When the first transition state in the aqueous cleavage of the Si-O bond of Si(OH)-O at a corner of the cube Si8O12, whose other corners bear H (a cluster model of SiO2) by water (3 further explicit waters, in pure water, associative path; at this point: Si-O forms) is calculated with ωB97M-V/SMD//B3LYP-D4, the Si-O Wiberg bond order (bond to the leaving group) is 0.70, the IAO charge on the central Si atom is 1.91 e, the IAO charge on the leaving O is -1.00 e and the Si-O WBO (bond being formed) is 0.22.
When the intermediate in the aqueous cleavage of the Si-O bond of Si(C3H7)(OH)2-OSiH3 (a cluster model of a low-k film or a silane's monolayer) by acid hydrolysis with H3O⁺ (3 further explicit waters, etchant at 1 mol/L, associative path; at this point: adduct) is calculated with ωB97M-V/SMD//B3LYP-D4, the Si-O Wiberg bond order (bond to the leaving group) is 0.44, the IAO charge on the central Si atom is 1.79 e and the IAO charge on the leaving O is -0.85 e.
We ran ωB97M-V/SMD//B3LYP-D4 on the second intermediate in the aqueous cleavage of the Si-O bond of Si(OH)3-OZr(OH)3 (a cluster model of a silicate of Zr) by HF with H3O⁺ (3 further explicit waters, etchant at 1 mol/L, its parts already together, associative path; at this point: adduct) and found that its Si-O Wiberg bond order (bond to the leaving group) is 0.47, its IAO charge on the central Si atom is 1.93 e, its IAO charge on the leaving O is -0.84 e and its Wiberg bond order of the new Si–F bond is 0.51.
When the third transition state in the aqueous cleavage of the Si-O bond of SiF3-OPO(OH)2 (a cluster model of phosphosilicate glass) by HF with H3O⁺ (3 further explicit waters, etchant at 1 mol/L, its parts already together, associative path; at this point: Si-O breaks) is calculated with ωB97M-V/SMD//B3LYP-D4, the Si-O Wiberg bond order (bond to the leaving group) is 0.04, the IAO charge on the central Si atom is 2.07 e and the IAO charge on the leaving O is -0.98 e.
We ran ωB97M-V/SMD//B3LYP-D4 on the second intermediate in the aqueous cleavage of the Si-O bond of Si(OH)2-O in the ring Si(OH)2O(SiH2O) (a cluster model of strained SiO2) by OH⁻ (3 further explicit waters, etchant at 1 mol/L, associative path; at this point: adduct) and found that its Si-O Wiberg bond order (bond to the leaving group) is 0.51, its IAO charge on the central Si atom is 1.85 e and its IAO charge on the leaving O is -1.08 e.
When the third transition state in the aqueous cleavage of the Si-O bond of SiF3-OSiH3 (a cluster model of SiO2) by HO2⁻ (keeping its O-O bond) (3 further explicit waters, etchant at 1 mol/L, associative path; at this point: 3 H transfers) is calculated with ωB97M-V/SMD//B3LYP-D4, the Si-O Wiberg bond order (bond to the leaving group) is 0.54, the IAO charge on the central Si atom is 1.91 e and the IAO charge on the leaving O is -1.01 e.
When the intermediate in the aqueous cleavage of the Si-O bond of SiH-O at a corner of the cage Si4O6, whose other corners bear H (a cluster model of hydrogen silsesquioxane) by HF with H3O⁺ (3 further explicit waters, etchant at 1 mol/L, its parts already together, associative path; at this point: adduct) is calculated with ωB97M-V/SMD//B3LYP-D4, the Si-O Wiberg bond order (bond to the leaving group) is 0.58, the IAO charge on the central Si atom is 1.64 e, the IAO charge on the leaving O is -0.98 e and the Wiberg bond order of the new Si–F bond is 0.43.
We ran ωB97M-V/SMD//B3LYP-D4 on the second intermediate in the aqueous cleavage of the Si-O bond of Si(OH)2-O in the ring Si(OH)2O(SiH2O)4 (a cluster model of SiO2) by acid hydrolysis with H3O⁺ (3 further explicit waters, etchant at 1 mol/L, associative path; at this point: adduct) and found that its Si-O Wiberg bond order (bond to the leaving group) is 0.38, its IAO charge on the central Si atom is 1.89 e and its IAO charge on the leaving O is -0.84 e.
When the second intermediate in the aqueous cleavage of the Si-O bond of Si(NHSiH3)(OSiH3)(OH)-OSiH3 (a cluster model of silicon oxynitride) by HF2⁻ (3 further explicit waters, etchant at 1 mol/L, associative path; at this point: adduct) is calculated with ωB97M-V/SMD//B3LYP-D4, the Si-O Wiberg bond order (bond to the leaving group) is 0.40, the IAO charge on the central Si atom is 1.86 e, the IAO charge on the leaving O is -0.89 e and the Wiberg bond order of the new Si–F bond is 0.48.
We ran ωB97M-V/SMD//B3LYP-D4 on the second transition state in the aqueous cleavage of the Si-O bond of SiF3-OB(OH)3⁻ (a cluster model of borosilicate glass) by water (3 further explicit waters, in pure water, associative path; at this point: H transfer) and found that its Si-O Wiberg bond order (bond to the leaving group) is 0.75, its IAO charge on the central Si atom is 2.01 e and its IAO charge on the leaving O is -0.92 e.
We ran ωB97M-V/SMD//B3LYP-D4 on the intermediate in the aqueous cleavage of the Si-O bond of Si(OSiH3)F2-OSiH3 (a cluster model of SiO2) by HF (no further explicit waters, etchant at 1 mol/L, associative path; at this point: adduct) and found that its Si-O Wiberg bond order (bond to the leaving group) is 0.34, its IAO charge on the central Si atom is 2.05 e and its IAO charge on the leaving O is -0.81 e.
We ran ωB97M-V/SMD//B3LYP-D4 on TS1 for Si–O cleavage by HF in the SiO2 cluster model Si(OH)3-OSi(OH)3 in aqueous solution (3 further explicit waters, etchant at 1 mol/L, associative path; at this point: Si-F forms) and found that its Si-O Wiberg bond order (bond to the leaving group) is 0.69, its IAO charge on the central Si atom is 1.93 e, its IAO charge on the leaving O is -1.02 e and its Si-F WBO (bond being formed) is 0.21.